{"compound": "TiYO3F", "space_group": "No. 12", "method": "DFT-r2SCAN", "net magnetization [μB/atom]": 0.0}
{"compound": "V4ZnSe8", "space_group": "No. 216", "method": "DFT-r2SCAN", "mean atomic volume [Å^3/atom]": 21}
{"compound": "NbSc4P5", "space_group": "No. 194", "method": "DFT-r2SCAN", "mean atomic volume [Å^3/atom]": 18}
{"compound": "AlNb6Ta", "space_group": "No. 25", "system": "(001) face", "method": "DFT-r2SCAN", "γ_surf [J/m2]": 2.3}